Computed values

rev-vdW-DF2 predicts that B migration toward the interior of Ti5Si3 at its Si/Ti-terminated (0001) facet (B at 2.1 at./nm², from its strongest binding site on the surface to its strongest within 2.15 Å below it) (remark: not checked against measurements) has an overall activation barrier Ea (not ZPE-corrected) of 0.27 eV, a ZPE-corrected barrier minus uncorrected barrier of -0.01 eV and a ν0(300 °C) of 6.2e+12 s⁻¹.
RPBE on rescaled rev-vdW-DF2 geometries predicts that inward diffusion of O at the Si/Ti-terminated C54-TiSi2(131) surface (axes a < b < c, 1.4 O atoms/nm², from its most stable site on the surface to that up to 2.15 Å deep) (remark: not checked against measurements) has an overall activation barrier Ea (not ZPE-corrected) of 2.37 eV.